Relaxed structures from a DFT study of an O vacancy near the interface of SiO2 on the polar faces of Al0.25Ga0.75N

They can include metastable forms and reference structures, such as a clean host or a free molecule. Learned potentials proposed many of the starting structures, and made any amorphous part.

A periodic cell (Al40Ga118H12N150O145Si66, charge +1, net moment 1 μB), relaxed in HSE06:
531
Lattice="11.0371 11.4701 0 -11.9201 11.4701 0 0.8757 -0.6175 24.9292" pbc="T T T"
N -2.966 7.186 0.473
N -9.163 8.82 0.47
N 2.299 8.845 0.463
N -3.42 18.636 0.477
N -6.849 11.05 0.599
N 4.621 11.06 0.594
N -2.074 4.154 0.684
N 3.294 5.719 0.732
N 0.164 6.447 0.709
N -6.037 7.92 0.696
N 5.42 7.928 0.695
N -2.516 15.628 0.7
N 5.806 16.359 0.743
N 2.861 17.177 0.727
N -0.271 17.911 0.718
N -3.691 10.308 0.836
N 7.784 10.312 0.845
N -5.679 16.365 0.771
N -1.162 21.025 0.847
N -1.106 1.126 0.932
N 1.033 3.39 0.855
N -0.724 9.566 0.853
N -10.038 11.874 0.884
N 1.434 11.887 0.886
N -1.554 12.61 0.945
N -4.698 13.372 0.887
N 6.782 13.369 0.87
N 0.59 14.863 0.867
N -7.791 14.166 0.977
N 3.69 14.163 0.965
Ga -3.444 5.411 1.234
Ga -1.181 7.714 1.231
Ga -7.373 9.286 1.223
Ga 4.093 9.299 1.22
Ga -1.626 19.175 1.228
Ga -0.325 4.697 1.335
Ga 1.92 7.034 1.272
Ga -4.248 8.503 1.303
Ga 7.223 8.503 1.294
Al -10.422 10.054 1.281
Al 1.048 10.069 1.29
Ga -5.121 11.546 1.349
Ga 6.352 11.549 1.343
Ga -8.173 12.312 1.313
Ga 3.3 12.317 1.315
Ga -3.89 16.879 1.26
Ga 1.488 18.492 1.278
Ga -2.467 2.389 1.398
Ga 2.781 3.976 1.434
Al 5.015 6.173 1.388
Al 9.487 10.848 1.431
Al -1.995 10.856 1.434
Ga -2.915 13.866 1.418
Ga 2.344 15.441 1.434
Ga -0.766 16.168 1.351
Al 4.584 17.635 1.378
Al 0.593 1.65 1.458
Al 0.145 13.127 1.472
Ga -6.014 14.637 1.514
Ga 5.468 14.638 1.498
N -3.452 5.452 3.23
N -1.213 7.722 3.212
N -7.38 9.222 3.221
N 4.095 9.227 3.225
N 1.091 9.986 3.209
N -1.657 19.185 3.211
N 0.651 21.447 3.203
N 0.618 1.646 3.322
N -0.318 4.692 3.283
N 4.993 6.219 3.292
N 1.962 7.014 3.263
N -4.326 8.483 3.25
N 7.149 8.48 3.25
N -2.047 10.797 3.309
N 9.435 10.791 3.305
N -5.155 11.557 3.3
N 6.321 11.558 3.296
N -8.202 12.322 3.287
N 3.272 12.327 3.291
N 0.172 13.118 3.336
N 8.521 13.877 3.342
N -0.764 16.161 3.297
N -3.897 16.919 3.253
N 4.555 17.684 3.278
N 1.521 18.477 3.263
N 2.795 4.001 3.367
N -2.961 13.879 3.36
N -6.023 14.676 3.425
N 5.457 14.676 3.411
N 2.353 15.468 3.369
Ga 1.019 3.44 3.942
Ga -2.098 4.212 3.912
Al 3.246 5.748 3.914
Ga 0.152 6.482 3.868
Ga -2.975 7.22 3.883
Al -6.063 7.985 3.855
Al 5.412 7.99 3.859
Al 2.37 8.76 3.879
Ga -0.711 9.502 3.856
Ga -3.832 10.272 3.906
Ga 7.647 10.273 3.896
Ga -6.916 11.017 3.911
Ga 4.562 11.023 3.908
Ga -9.98 11.795 3.867
Ga 1.496 11.8 3.876
Ga -1.613 12.596 3.925
Ga 9.871 12.595 3.91
Ga -7.814 14.123 3.941
Ga 3.67 14.128 3.94
Ga -2.541 15.68 3.93
Al -5.614 16.444 3.925
Al 5.871 16.446 3.912
Al 2.811 17.218 3.911
Ga -0.288 17.951 3.875
Ga -3.418 18.692 3.886
Al 1.933 20.224 3.878
Ga -1.149 20.966 3.851
Ga -4.725 13.341 3.968
Ga 6.758 13.344 3.955
Ga 0.576 14.911 3.952
N 3.208 5.751 5.827
N 0.166 6.453 5.846
N -2.977 7.245 5.835
N -6.082 8.022 5.764
N 5.396 8.029 5.78
N 2.381 8.74 5.811
N -0.728 9.514 5.808
N -10.005 11.808 5.815
N 1.471 11.813 5.828
N 9.853 12.586 5.845
N -5.621 16.44 5.829
N 5.865 16.443 5.808
N 2.77 17.226 5.816
N -3.419 18.715 5.844
N 1.939 20.201 5.805
N -1.173 20.974 5.804
N 0.98 3.449 5.876
N -2.055 4.218 5.862
N -3.881 10.309 5.861
N 7.597 10.309 5.857
N -6.906 11.006 5.875
N 4.574 11.012 5.877
N -1.63 12.589 5.862
N -4.755 13.31 5.905
N 6.727 13.312 5.891
N -7.831 14.117 5.878
N 3.649 14.124 5.882
N 0.528 14.921 5.887
N -2.504 15.685 5.882
N -0.279 17.918 5.857
Ga 0.591 1.625 6.445
Al -0.315 4.697 6.444
Al 1.9 6.984 6.413
Ga -1.202 7.739 6.44
Al -7.357 9.248 6.43
Al 4.116 9.261 6.43
Ga 1.029 10.032 6.441
Ga -2.079 10.786 6.426
Ga 9.405 10.786 6.414
Ga 8.517 13.872 6.436
Al 1.463 18.449 6.42
Ga -1.639 19.205 6.449
Ga 0.591 21.497 6.428
Ga 2.765 3.942 6.466
Ga -3.42 5.465 6.503
Ga 4.985 6.25 6.483
Ga -4.327 8.506 6.477
Ga 7.161 8.511 6.474
Al -5.183 11.555 6.472
Al 6.301 11.562 6.46
Ga -8.243 12.312 6.472
Ga 3.236 12.319 6.462
Ga 0.143 13.099 6.459
Ga -2.971 13.866 6.456
Ga -6.061 14.644 6.487
Ga 5.433 14.66 6.475
Ga 2.318 15.432 6.452
Al -0.765 16.168 6.46
Ga -3.864 16.935 6.502
Ga 4.552 17.719 6.49
N -0.318 4.669 8.331
N 1.897 6.969 8.327
N -7.333 9.214 8.335
N 4.144 9.241 8.35
N 9.397 10.775 8.349
N 1.449 18.423 8.334
N 0.608 1.587 8.385
N 2.796 3.898 8.418
N -1.238 7.762 8.387
N -4.375 8.481 8.438
N 1.028 10.092 8.422
N -2.085 10.78 8.361
N -5.199 11.58 8.362
N 6.286 11.582 8.357
N -8.284 12.356 8.421
N 3.197 12.364 8.423
N 0.161 13.06 8.408
N -2.989 13.859 8.384
N 8.5 13.861 8.357
N -6.103 14.686 8.446
N 5.387 14.698 8.432
N 2.333 15.392 8.394
N -0.789 16.138 8.358
N -1.682 19.219 8.409
N 0.58 21.551 8.395
N -3.475 5.445 8.456
N 5.024 6.254 8.505
N 7.118 8.483 8.453
N -3.925 16.918 8.467
N 4.59 17.713 8.482
Ga 0.078 6.463 8.932
Ga 2.354 8.765 8.905
Ga 9.833 12.579 8.939
Al 3.644 14.154 8.937
Ga 1.916 20.231 8.888
Ga 1.002 3.386 9.029
Ga -2.094 4.17 8.998
Ga 3.222 5.678 8.99
Ga -0.773 9.534 9.023
Ga -3.867 10.283 8.976
Ga 7.626 10.299 8.972
Ga -6.961 11.026 9.006
Ga 4.533 11.054 8.996
Al -10.009 11.841 8.988
Al 1.472 11.856 8.995
Ga -1.656 12.574 8.965
Ga -4.764 13.37 9.03
Ga 6.732 13.385 9.002
Al -7.828 14.114 9.022
Ga 0.556 14.868 9.026
Ga -2.562 15.631 9.009
Ga 2.814 17.156 9.026
Ga -0.351 17.927 8.953
Ga -1.205 21.005 9.013
Ga -3.006 7.242 9.089
Al -6.082 8.006 9.134
Al 5.402 8.035 9.089
Al -5.639 16.4 9.076
Al 5.847 16.421 9.122
Ga -3.439 18.705 9.097
N 9.81 12.593 10.84
N 3.599 14.192 10.785
N 1.867 20.172 10.835
N -2.08 4.112 10.909
N 0.125 6.488 10.858
N 2.318 8.714 10.872
N -3.835 10.296 10.887
N 7.649 10.298 10.889
N -6.996 10.974 10.943
N -10.037 11.832 10.902
N -1.673 12.603 10.873
N 6.77 13.384 10.95
N -7.843 14.121 10.884
N -0.312 17.933 10.906
N 0.973 3.309 10.979
N 3.167 5.734 11.009
N -2.984 7.249 11.03
N -0.748 9.58 11.016
N 4.496 11.031 10.978
N 1.486 11.872 10.951
N -4.727 13.382 10.973
N 0.493 14.803 10.979
N -2.599 15.589 10.957
N 2.737 17.197 11.013
N -1.197 21.024 11.005
N -6.152 8.061 11.111
N 5.325 8.101 11.114
N -5.655 16.409 11.058
N 5.835 16.394 11.079
N -3.422 18.685 11.09
Al 1.832 6.97 11.179
Al 1.418 18.434 11.164
Ga 0.614 21.512 11.35
Ga 1.05 10.065 11.36
Ga 3.3 12.45 11.425
Al 0.503 1.535 11.517
Ga -0.317 4.664 11.514
Ga 4.946 6.249 11.459
Ga -2.119 10.847 11.53
Ga 9.383 10.851 11.514
Ga -5.212 11.557 11.466
Ga 6.31 11.595 11.507
Al 0.056 13.035 11.533
Al 8.536 13.846 11.511
Ga -0.805 16.127 11.499
Ga -3.363 5.412 11.635
Ga -8.253 12.336 11.573
Al -2.975 13.82 11.555
Ga 5.347 14.557 11.589
Ga 2.271 15.372 11.646
Ga -3.857 16.874 11.579
Ga 2.731 3.841 11.677
Ga -1.199 7.735 11.722
Ga -4.297 8.556 11.679
Ga 7.202 8.576 11.667
Al -7.545 9.309 11.674
Al 3.92 9.364 11.678
Ga -6.128 14.546 11.7
Ga -1.601 19.214 11.742
Ga 4.518 17.697 11.791
O 0.184 0.986 13.136
O 4.667 13.539 13.069
H 2.773 3.947 13.201
H -0.953 7.882 13.232
O -8.528 9.502 13.172
O 2.965 9.688 13.181
O -5.017 11.47 13.239
O -0.21 12.508 13.166
O 8.802 13.612 13.203
O -2.605 13.72 13.248
H 2.272 15.266 13.173
O -1.101 16.457 13.24
H -1.358 19.365 13.248
O -0.189 5.127 13.25
O 6.427 11.318 13.266
O -2.879 5.302 13.361
O 7.543 8.911 13.432
O -3.96 9.01 13.429
O -8.054 12.379 13.353
O -6.301 14.387 13.507
O -2.407 11.133 13.634
O 9.059 11.057 13.634
O 4.55 17.599 13.617
O -3.791 16.596 13.841
Si -1.631 12.633 13.923
Si 9.81 12.581 13.903
Si 7.505 10.41 14.015
Si -3.994 10.51 13.999
O 5.457 5.928 14.118
Si -1.496 5.239 14.171
Si -7.226 13.335 14.342
Si -2.119 16.61 14.416
O 3.446 7.553 14.509
Si 3.193 9.158 14.711
Si 4.762 13.734 14.69
Si -8.27 9.229 14.766
O 5.919 14.873 14.926
Si -5.026 17.078 14.885
O 2.836 19.106 14.912
Si 3.769 17.804 15.012
O -1.419 6.552 15.148
O -6.846 9.891 15.061
O -1.954 18.083 15.053
O -1.486 3.995 15.198
Si 4.173 6.287 15.179
O 4.568 9.824 15.158
O -8.338 14.107 15.232
O 3.27 14.112 15.209
O 2.657 16.632 15.21
O 3.059 5.148 15.348
O -0.939 1.47 15.447
O 1 3.314 15.507
O -4.431 10.675 15.55
O 5.14 12.41 15.517
O -6.391 12.495 15.461
O -1.319 12.988 15.466
O 7.478 6.95 15.574
O 7.043 10.545 15.564
O 0.685 14.788 15.592
O -1.908 15.517 15.562
Si 2.542 3.659 15.834
O 2.005 9.361 15.793
Si 2.25 15.203 15.825
O -9.377 9.669 15.881
Si 5.488 10.899 15.931
Si -6.01 10.992 15.888
Si -0.519 2.972 15.956
O -3.7 5.566 15.982
Si -0.822 14.416 16.081
Si -2.953 18.736 16.135
Si 6.702 15.523 16.194
O -5.389 16.143 16.171
O -6.312 6.51 16.343
Si -2.517 6.688 16.306
O 9.119 8.847 16.292
O -2.784 8.298 16.531
O 4.914 6.627 16.587
O -0.444 9.617 16.664
O 7.703 14.447 16.867
O -0.654 21.602 16.866
Si 1.09 9.33 17.153
O 5.557 15.732 17.322
Si 0.817 21.03 17.259
O 2.574 3.588 17.432
Si 5.823 5.523 17.415
Si -1.905 9.387 17.371
Si 9.776 9.824 17.393
O -6.398 10.713 17.424
O 2.469 15.299 17.403
O -0.844 3.088 17.549
O 5.132 10.65 17.467
O -2.621 17.987 17.517
Si -5.815 5.788 17.731
O -2.743 10.745 17.698
O 8.827 11.087 17.733
O -0.946 14.366 17.683
O -1.953 6.242 17.753
O 1.196 7.9 17.945
O 0.736 19.528 17.942
Si -2.357 3.045 18.168
O 1.603 10.502 18.175
O 4.764 4.724 18.281
O -9.639 10.564 18.4
O -4.965 17.5 18.447
Si 3.226 4.387 18.647
O -4.501 6.355 18.555
O -3.049 15.671 18.736
Si 2.721 16.132 18.747
O 3.968 17.172 18.732
Si -3.378 17.251 18.733
O -1.985 20.537 18.813
O 2.289 5.66 18.944
O -1.489 8.878 18.855
Si -2.005 14.422 18.928
Si -2.972 5.88 18.958
Si -6.392 11.052 18.998
Si 5.115 11.083 19.016
Si -3.294 11.502 19.049
O -2.863 13.051 18.961
O 1.436 17.089 18.992
O -2.819 4.279 19.113
Si 8.194 11.681 19.127
O 8.524 13.244 19.129
O 4.225 12.433 19.175
Si 1.584 7.061 19.3
O -4.865 11.441 19.299
O 6.636 11.451 19.338
O -7.312 12.367 19.263
Si 1.026 18.626 19.293
Si 1.378 11.126 19.672
O -6.871 9.725 19.837
O 1.769 12.686 19.824
O 3.041 14.955 19.797
O 3.376 3.384 19.87
O 4.59 9.791 19.865
Si -10.026 11.082 19.893
O 2.186 1.173 20.12
O 2.721 7.905 20.063
O -0.162 10.901 20.057
Si 3.232 13.376 20.063
O -2.901 17.919 20.121
O 2.243 19.355 20.058
Si -1.346 9.818 20.175
Si 10.07 9.867 20.221
O 11.41 10.742 20.241
Si -8.256 13.313 20.193
O -2.435 6.594 20.297
O 0.284 6.746 20.261
O -2.662 10.724 20.333
O -0.281 18.438 20.259
O 8.878 10.924 20.382
Si -8.052 9.126 20.784
Si 3.377 9.198 20.765
O 2.259 10.364 20.791
O -9.11 10.327 20.977
Si -1.71 18.58 20.999
Si -1.095 7.108 21.053
O -1.097 8.71 21.307
O -1.916 20.156 21.29
O 3.878 13.389 21.541
O -7.506 13.437 21.607
O -6.094 11.238 22.131
O 5.353 11.241 22.107
O -7.736 8.633 22.308
O 3.683 8.744 22.302
O -1.857 17.905 22.494
O -1.283 6.46 22.567
Si 4.795 12.645 22.618
Si -6.627 12.641 22.667
O 1.605 7.308 23.24
O -5.254 8.629 23.185
O 6.179 8.638 23.176
O 4.944 15.676 23.222
O 5.375 4.209 23.251
O 0.027 4.265 23.301
O -0.434 15.777 23.307
O 2.347 16.168 23.35
O 1.165 18.772 23.254
O -1.252 1.908 23.388
O -2.678 4.088 23.375
O 2.773 4.698 23.357
O -4.02 6.27 23.394
O 7.396 6.255 23.399
O -1.706 13.415 23.384
O 5.989 13.414 23.403
O -3.125 15.605 23.41
O 1.571 0.851 23.516
O -2.66 8.349 23.504
Ga -5.434 10.36 23.549
Ga 6.024 10.376 23.53
O 1.113 12.367 23.531
O -5.444 13.42 23.455
O 4.679 6.622 23.551
Si -2.462 6.766 23.649
O 8.762 8.315 23.573
Si 2.713 8.399 23.574
O 10.346 10.338 23.629
O -1.121 10.375 23.642
O -3.697 10.915 23.592
O 7.771 10.896 23.584
O 4.282 18.076 23.565
Si 2.308 19.832 23.579
Ga 1.212 5.571 23.68
O -9.43 9.839 23.707
O 1.983 9.867 23.703
Ga 6.6 15.185 23.723
Ga 0.791 17.038 23.695
Si -2.959 18.194 23.653
Si -1.251 3.453 23.796
Si -5.281 7.224 23.849
Si 6.155 7.237 23.848
O -7.762 12.107 23.779
O 3.687 12.114 23.755
Si -1.698 14.953 23.814
Ga -4.886 15.21 23.758
Ga -0.179 0.579 23.879
Si 4.217 5.084 23.858
Ga -0.636 12.088 23.894
Si 3.795 16.545 23.853
Si 8.874 9.842 24.003
Si -2.59 9.861 23.997
Si -9.178 11.396 24.054
Si 2.27 11.418 24.057
H 1.94 2.756 24.76
H 0.101 9.054 24.764
H -3.87 12.733 24.793
H 7.616 12.723 24.776
H 1.493 14.22 24.772
H -0.339 20.508 24.757
H -6.815 13.597 24.896
H 4.663 13.586 24.882
